DFT results

HSE gives interstitial Pt in cubic La2O3 [Ia-3] (remark: the guest may have taken a host atom's site; this charge state isn't settled) a nearest-neighbour distance dNN of Pt (neighbour: La), charge -3 of 2.68 angstrom.